Simulation summary

According to AK13, tetragonal CuIn3P2S2 (space group P-4m2) has a hole mass (harmonic mean over directions) of 0.617 m_e. At the DD-PBE0 level, chalcopyrite CuGaTe2 (-1.5% uniaxial strain along [110]) shows a computed band gap of 0.87 eV. Measurements on CuGaTe2 (I-42d) find a band gap of 1.24 eV (300 K, p-type). According to PBEsol, Ru2Ga2Ge (space group P-3m1) has an elastic constant C33 of 314.3 GPa, an elastic constant C44 of 42.63 GPa, a Drude plasma energy (mean over directions) of 5.019 eV, a Drude plasma energy (in the basal plane) of 5.292 eV, a Drude plasma energy (along c) of 4.423 eV and a resistivity times mean free path, ρλ (mean over directions) of 11.10 10⁻¹⁶ Ω m². According to MACE-MPA-0 (machine-learned potential), orthorhombic TiNbWAg (space group Pmmm) (remark: without LO-TO splitting) has a highest zone-center phonon of 234 cm⁻¹. At the r2SCAN level, orthorhombic Ta3Ir5 (space group Amm2) (at 12 GPa) shows a computed band gap of 0.00 eV. At the LDA level, monoclinic Na2YBiTe2Se2 (space group P2/m) (remark: doubtful: it includes the strain energy of another functional's geometry) shows a formation energy of -1.04 eV per atom. At the MACE-MPA-0 (machine-learned potential) level, TiAgNiAl (space group F-43m) shows a volume of 14.8 Å³ per atom. According to r2SCAN, tetragonal NaAgCdSiTe4 (space group I-4) (on the lattice of NaAgZnSiTe4) (remark: without LO-TO splitting) has a highest zone-center phonon of 367 cm⁻¹. At the TM level, orthorhombic TaAu (space group Cmcm) shows a volume of 17.2 Å³ per atom. At the r2SCAN level, LiAlGe (space group F-43m) shows a formation energy of -0.37 eV per atom. According to PBEsol, rhombohedral CdHg2Mg2Te5 (space group R3m) has a volume of 34.0 Å³ per atom. At the HSE06 level, tetragonal SrAgZnSi2 (space group I-4m2) shows a computed band gap of 0.00 eV. At the rVV10 level, rhombohedral ZrTeH2 (space group R-3m) shows a bulk modulus of 50 GPa. According to PET-OMat-S (machine-learned potential), Mg2Cu3Ge (space group R-3m) has an elastic constant C44 of 44.67 GPa, a Poisson's ratio (Hill average) of 0.271, a longitudinal speed of sound in a polycrystal of 5.107 km/s, a transverse speed of sound in a polycrystal of 2.864 km/s and an elastic Debye temperature of 384.7 K. At the PBEsol level, orthorhombic HfZrN (space group Pmn2_1) shows a bulk modulus of 192 GPa. According to PBEsol, tetragonal Ag4SnSb (space group P4mm) has a lattice constant a of 4.202 Å, a lattice constant c of 6.804 Å, a density of 9.289 g/cm³ and a mean distance to the nearest neighbour of 2.803 Å.